Simulation summary

(100) tetragonal CaZn₃Al surface (I4mm), 10.4 Å slab by HSEsol -> work function Φ 3.8 eV
(100) monoclinic Zr₃FeCu surface (C2/m), 7.8 Å slab by DFT-r2SCAN -> work function Φ 2.8 eV
V4WRu, (110) film, about 8 Å thick, with Os for the outermost Ru by DFT (LDA) -> work function Φ 5.0 eV
(010) triclinic Rh₂Pd₁₃ surface (P1̄), 11.6 Å slab by DFT-r2SCAN -> work function Φ 4.9 eV
D019 Ti3Sn (P63/mmc), (10-11) surface, 10.3 Å film by HISS -> work function Φ 3.5 eV
(110) tetragonal HfZr₄Zn surface (P4/mmm), 4.4 Å slab by DFT-r2SCAN -> work function Φ 4.0 eV
(001) tetragonal Ti₈Al surface (I4/mmm), 3.9 Å slab by DFT-PBEsol -> work function Φ 3.8 eV
(100) tetragonal MgIrZn₂ surface (I4̄m2), 3.8 Å slab by DFT-r2SCAN -> work function Φ 3.6 eV
(100) orthorhombic SrCo₂GeN surface (Cmcm), 3.9 Å slab by r²SCAN+rVV10 -> work function Φ 3.3 eV
Sc₂ZnGa, (110) thin film, roughly 9 Å in thickness, outermost Ga sites occupied by Al by DFT-r2SCAN -> work function Φ 3.7 eV
CrCoPt2 (I4/mmm), (100) surface, 5.6 Å film by DFT-PBEsol (remark: not the ground state) -> work function Φ 5.1 eV
Mg2PdAl (P63/mmc), (0001) surface, 12.9 Å film by DFT-HSE06 -> work function Φ 3.2 eV
PdCu5Zn6 (Cmmm), (010) surface, 17.2 Å film by SG4 -> work function Φ 4.4 eV
(101) tetragonal Y₂SiS surface (I4₁/amd), 10.1 Å slab by MS-PBEl -> work function Φ 3.8 eV
NiAuZn3 (P21/m), (010) surface, 5.5 Å film by DFT-HSE06 -> work function Φ 4.4 eV
LuCo2Ge2 (I4/mmm), (100) surface, 5.8 Å film by vdW-DF-cx -> work function Φ 4.1 eV
(110) cubic PdAgZnIn surface (F4̄3m), 6.8 Å slab by DFT-PBEsol -> work function Φ 4.5 eV
Ni₅SiSe₂, atomically thin sheet by optB86b-vdW -> work function Φ 4.8 eV
(110) L21 TiCo₂Sn surface, 6.4 Å slab by DFT-PBEsol -> work function Φ 4.4 eV
(110) tetragonal Ta₈Ni surface (I4/mmm), 13.5 Å slab by DFT-PBEsol -> work function Φ 4.9 eV
(010) monoclinic ordered Hf₀.₂₅Zr₀.₅Ti₀.₂₅N surface (C2/m), 7.9 Å slab by AM05 -> work function Φ 2.6 eV
(101̄0) rhombohedral Ba₂NF surface (R3̄m), 8.0 Å slab by r²SCAN+D3(BJ) -> work function Φ 1.8 eV
W₃GeSi₅, (110) thin film, roughly 9 Å in thickness, outermost Ge sites occupied by Pt by DFT-r2SCAN -> work function Φ 4.6 eV
(112̄0) hexagonal VFeSb surface (P6₃/mmc), 6.5 Å slab by DFT-PBEsol (remark: doubtful) -> work function Φ 4.3 eV